Computed values

compound & system & functional & remark & result \\
\hline
Si(100)-(2×1) passivated with one Br per dimer atom (two per dimer) & etch step (*Si)2SiBr2 + HBr(g) → (*Si)SiBr3 + *SiH (HBr breaking the Si-Si back bond; once the site has reacted with 1 Br2), surface unit cell of 1.18 nm² & RPBE//r2SCAN+rVV10 & not checked against measurements; includes the strain of a crowded layer; one ligand starts as a bridge to another atom; other bonds change too & reaction energy referenced to the separated reactants 1.23 eV; reaction energy ΔE = E(product) − E(separated reactants), most favorable site found 0.53 eV \\
CH2CHC(a) → CHCHC(a) + H(a) on Ti5Si3(0001)-Si/Ti & - & optB88-vdW//rev-vdW-DF2 & not checked against measurements; the program warned about an electronic state & ΔE of reaction with adsorbates at infinite separation -1.31 eV \\
amorphous Hf2Si2O5N2 & reaction Hf-O + H2 → Hf-H + H-O of one molecule with one Hf-O bond, at one 2.33 Å bond picked as typical, with the attacked Hf bonded to 5 O and 2 N, and the leaving O to 1 Si and 2 Hf at angles of 87° and 108° to the bond & r2SCAN on r2SCAN+rVV10 geometries & the same calculation in r2SCAN+rVV10 missed its lab check on reaction energies; a learned potential made the glass; other bonds change too; the search is unsure in glasses with a metal; the attacked bond doesn't fully break & reaction energy ΔE referenced to the isolated molecule and the bare glass, negative if favorable 1.26 eV \\
hydroxylated (111) surface of bixbyite-type Y2O3, bearing 3.1 bridging OH groups per square nanometre & reaction O-H* + Si2Cl6 → O-Si(SiCl3)Cl2* + HCl (first ligand exchange; SiCl3 = trichlorosilyl), surface cell area 1.94 nm² & ωB97M-V//r2SCAN+rVV10 & not checked against measurements; other bonds change too & net reaction energy including product desorption, from separated reactants to separated products -2.19 eV; reaction energy from separated reactants to adsorbed products, before desorption -2.51 eV; product desorption energy 0.33 eV \\
reaction HI* → H* + I* on Ru(0001) precovered with 1.3 cod per nm² & 1.59 nm² cell, cod: 1,5-cyclooctadiene & r2SCAN+rVV10//rev-vdW-DF2 & not checked against measurements & ΔE of reaction with adsorbates at infinite separation -2.60 eV \\
HfH(NH)(a) → Hf(NH)(a) + H(a) on HfN(100)-Hf/N & - & rev-vdW-DF2 & this method puts whole depositions too far uphill & ΔE of reaction with adsorbates at infinite separation 0.77 eV \\
surface step CCCH2CH2C(O)O* + O* → CCCH2CHC(O)O* + OH* on the (100) face of iridium & - & r2SCAN+rVV10//rev-vdW-DF2 & not checked against measurements & ΔE of reaction with adsorbates at infinite separation -0.18 eV \\
a-La2O3 & reaction La-O + HBr → La-Br + H-O of one molecule with one La-O bond, one La–O bond (2.53 Å, chosen for a low saddle-point energy), La under attack 6-fold coordinated by O, leaving O 4-fold by La at 98°, 106° and 139° to the bond & r2SCAN+rVV10 & this method missed its lab check on reaction energies; a learned potential made the glass; other bonds change too; the search is unsure in glasses with a metal; the molecule falls apart with no barrier; the attacked bond doesn't fully break; includes a lasting rearrangement of the glass & reaction energy ΔE referenced to the isolated molecule and the bare glass, negative if favorable -2.67 eV \\
*N2H4 → *NH2NH + *H on C6H6*-precovered Mo(321), 1.2 C6H6* nm⁻² & 1.67 nm² surface supercell & rev-vdW-DF2 & not checked against measurements & ΔE of reaction with adsorbates at infinite separation -1.17 eV \\
Ta(110) with a terrace Cl density of 4.9 per nm² & etch step *TaCl2 + *Cl → TaCl3(g) (the Ta is an adatom, and takes Cl from the terrace), surface unit cell of 1.23 nm² & r2SCAN+rVV10 & not checked against measurements; the product is barely a minimum & E_rxn to the adsorbed product state 0.39 eV; E_des of the gaseous product 4.69 eV \\
amorphous HfSiO4 & reaction Si-O + CH3OH → Si-OCH3 + H-O of one molecule with one Si-O bond, lowest found in a search over such bonds & r2SCAN on r2SCAN+rVV10 geometries & the same calculation in r2SCAN+rVV10 missed its lab check on reaction energies; a learned potential made the glass; the search is unsure in glasses with a metal & reaction energy ΔE referenced to the isolated molecule and the bare glass, negative if favorable -0.59 eV \\
elementary step SiH2I2* → SiHI2* + H* on CoSi(100) (Co/Si termination, Cl precoverage 8.5 nm⁻²) & 1.17 nm² surface supercell & r2SCAN+rVV10//rev-vdW-DF2 & not checked against measurements; the surface itself rearranges; it may split as it lands; the layer rearranges into a higher form than its reference, and a lower one may exist; the slab's lower magnetic state isn't used & ΔE of reaction with adsorbates at infinite separation 1.10 eV \\
the reaction BHOC(CH3)(CHC(CH3)(O))* → acac* + BH* on Rh(100) & acac: acetylacetonate & optB88-vdW//rev-vdW-DF2 & not checked against measurements; a bond is so stretched that an adsorbate may be little more than its pieces & ΔE of reaction with adsorbates at infinite separation -0.27 eV \\
Si2H6* → SiH3SiH2* + H* on Si-terminated NbSi2(10-12) with 13.7 Si/nm² preadsorbed & 1.53 nm² surface supercell & optB88-vdW//rev-vdW-DF2 & not checked against measurements; the layer has a lower arrangement that the search missed & ΔE of reaction with adsorbates at infinite separation -0.98 eV \\
clean AlN(10-10) surface & etch step *AlBr + HBr(g) → *AlBr-Br + H (on 1 N), where Br is shared with Al (HBr splitting its H-Br bond; once the site has reacted with 1 HBr), 0.93 nm² supercell & RPBE//r2SCAN+rVV10 & not checked against measurements; other bonds change too; the product isn't quite the equation's & ΔE_rxn from isolated reactants to product -2.42 eV \\
adsorbed Al(CH3)I2 → adsorbed Al(CH3)I + adsorbed I on η2-CuAl(001) with Al/Cu termination, lattice axes labelled so that b < c < a & - & r2SCAN+rVV10//rev-vdW-DF2 & this method puts whole depositions too far uphill & ΔE of reaction with adsorbates at infinite separation 0.25 eV \\
Al* + Ti(CH3)Cl3* → AlCl* + Ti(CH3)Cl2* on Al-terminated Al3Ti(110) & - & optB88-vdW//rev-vdW-DF2 & this method puts whole depositions too far uphill & ΔE of reaction with adsorbates at infinite separation 0.11 eV \\
(110)-oriented GaAs with an otherwise clean surface and −1.5% in-plane biaxial strain & reaction CH3* + H* → CH4(g) (recombinative desorption) at two bonded surface atoms (Ga-CH3 and As-H), surface cell area 1.31 nm² & RPBE//r2SCAN+rVV10 & not checked against measurements & ΔE_rxn (separated products) -0.74 eV; reaction energy ΔE before by-product desorption, products adsorbed -0.59 eV; product desorption energy -0.15 eV \\
the reaction NH3* + O* → NH2* + OH* on Pt(111) & - & RPBE//rev-vdW-DF2 & not checked against measurements & ΔE of reaction with adsorbates at infinite separation 0.64 eV \\
H atom transfer from adsorbed CHNH2 to the Al-terminated NiAl(100) surface, leaving CNH2* & - & r2SCAN+rVV10//rev-vdW-DF2 & not checked against measurements & ΔE of reaction with adsorbates at infinite separation 0.51 eV \\
a-HfAl2O5 & reaction Al-O + H2 → Al-H + H-O of one molecule with one Al-O bond, for cleavage of one typical 1.79 Å bond between the Al under attack (bound to 4 O) and the departing O (bound to 2 Al and 2 Hf, at 107°, 109° and 110° to that bond) & r2SCAN on r2SCAN+rVV10 geometries & the same calculation in r2SCAN+rVV10 missed its lab check on reaction energies; a learned potential made the glass; other bonds change too; the search is unsure in glasses with a metal; the attacked bond doesn't fully break & reaction energy ΔE referenced to the isolated molecule and the bare glass, negative if favorable 2.12 eV \\
hydroxylated (111) surface of bixbyite-type In2O3, bearing 3.4 bridging OH groups per square nanometre & reaction O-H* + GaCl3 → O-GaCl2* + HCl (first ligand exchange), surface cell area 1.78 nm² & ωB97M-V//r2SCAN+rVV10 & not checked against measurements; other bonds change too & net reaction energy including product desorption, from separated reactants to separated products -1.10 eV; reaction energy from separated reactants to adsorbed products, before desorption -1.25 eV; product desorption energy 0.15 eV \\
(100) surface of LiF & ligand transfer F* + SiI(CH3)3 → I* + SiF(CH3)3, which hands I to a top Li atom (originally bonded to 5 F), surface unit cell of 1.18 nm² & rev-vdW-DF2//r2SCAN+rVV10 & not checked against measurements; the product has a lower form & reaction energy ΔE = E(separated products) − E(separated reactants) 1.18 eV; E_des of the gaseous product 0.95 eV \\
InP (110) surface, otherwise clean & reaction H* + H* → H2(g) (recombinative desorption) at two top atoms that face each other across a trough (In-H and P-H), surface cell area 1.47 nm² & r2SCAN+rVV10 & not checked against measurements & ΔE_rxn (separated products) -0.06 eV; reaction energy ΔE before by-product desorption, products adsorbed -0.16 eV; product desorption energy 0.10 eV \\